Computed values

NaBaHgBi [F-43m] by PET-MAD-S 1.6 (machine-learned potential) => volume 34 Å³/atom
Zn3HgS2Se2 [C2] by r2SCAN+D3(BJ) => hole mass (harmonic mean over directions) 0.286 m_e, energy of mixing from Hg2SSe and Zn2SSe in the I-42d structure 8.157 meV/atom
Ta2RuAl3 [R-3m], on the lattice of Hf2RuAl3 by r2SCAN => density of states within about 0.2 eV of the Fermi level 0.714 states/eV per atom, Drude plasma energy (mean over directions) 3.859 eV, Drude plasma energy (in the basal plane) 4.030 eV, Drude plasma energy (along c) 3.491 eV, resistivity times mean free path, ρλ (mean over directions) 12.99 10⁻¹⁶ Ω m², resistivity times mean free path, ρλ (in the basal plane) 11.80 10⁻¹⁶ Ω m²
TiAs [P6_3/mmc] by LDA => volume 16 Å³/atom